DFT results

Crystal  Symmetry  Theory  Result
rhombohedral Fr4CdNi3F12  R-3m, No. 166  r2SCAN+U  mean Bader charge (Fr) 0.94 e; mean Bader charge (Cd) 1.51 e; mean Bader charge (Ni) 1.46 e; mean Bader charge (F) -0.81 e
Ca4NiZn  C2/c  DFT (r2SCAN)  mean Bader charge (Ca) 1.14 e; mean Bader charge (Ni) -2.16 e; mean Bader charge (Zn) -2.40 e
orthorhombic Cu2CdSiTe2S2  Fmm2, No. 42  DFT (r2SCAN)  mean Bader charge (Cu) 0.39 e; mean Bader charge (Cd) 0.76 e; mean Bader charge (Si) 1.75 e; mean Bader charge (Te) -0.50 e; mean Bader charge (S) -1.14 e
monoclinic Ag8Zn3Ga2  C2/m, No. 12  DFT (r2SCAN)  mean Bader charge (Ag) -0.14 e; mean Bader charge (Zn) 0.24 e; mean Bader charge (Ga) 0.20 e
orthorhombic Y3Ir2Ge3  Cmcm, No. 63  DFT (r2SCAN)  mean Bader charge (Y) 1.71 e; mean Bader charge (Ir) -1.61 e; mean Bader charge (Ge) -0.64 e
Zr2Ti5Ni2Zn  P4/mbm  DFT (r2SCAN)  mean Bader charge (Zr) 0.71 e; mean Bader charge (Ti) 0.89 e; mean Bader charge (Ni) -2.13 e; mean Bader charge (Zn) -1.59 e
rhombohedral Sc3TiNi8  R3m, No. 160  DFT (r2SCAN)  mean Bader charge (Sc) 1.50 e; mean Bader charge (Ti) 1.32 e; mean Bader charge (Ni) -0.73 e
Ca2PdZn  P21/m  DFT (r2SCAN)  mean Bader charge (Ca) 1.33 e; mean Bader charge (Pd) -1.77 e; mean Bader charge (Zn) -0.88 e
Ca6Ga5Al  Cmmm  DFT (r2SCAN)  mean Bader charge (Ca) 1.30 e; mean Bader charge (Ga) -1.32 e; mean Bader charge (Al) -1.15 e
monoclinic Na3Yb2CrO6  C2/m, No. 12  r2SCAN+U  mean Bader charge (Na) 0.86 e; mean Bader charge (Yb) 2.05 e; mean Bader charge (Cr) 1.81 e; mean Bader charge (O) -1.42 e
rhombohedral Na3Sc3PuS8  R-3m, No. 166  DFT (r2SCAN)  mean Bader charge (Na) 0.87 e; mean Bader charge (Sc) 1.89 e; mean Bader charge (Pu) 1.93 e; mean Bader charge (S) -1.27 e
orthorhombic SiTe  Cmc2_1, No. 36  r2SCAN+rVV10  mean Bader charge (Si) 0.50 e; mean Bader charge (Te) -0.50 e
tetragonal ScPd4Ag3  I4/mmm, No. 139  DFT (r2SCAN)  mean Bader charge (Sc) 1.66 e; mean Bader charge (Pd) -0.41 e; mean Bader charge (Ag) -0.01 e
RbBa2BiO  P4/mmm  r2SCAN+rVV10  mean Bader charge (Rb) 0.69 e; mean Bader charge (Ba) 1.32 e; mean Bader charge (Bi) -1.86 e; mean Bader charge (O) -1.48 e
tetragonal Ni2Pt6Al  P4_2/mnm, No. 136  DFT (r2SCAN)  mean Bader charge (Ni) 0.43 e; mean Bader charge (Pt) -0.52 e; mean Bader charge (Al) 2.27 e
rhombohedral ordered Mg1.5Zn3.5Pd  R-3m, No. 166  DFT (r2SCAN)  mean Bader charge (Mg) 1.55 e; mean Bader charge (Pd) -0.91 e; mean Bader charge (Zn) -0.40 e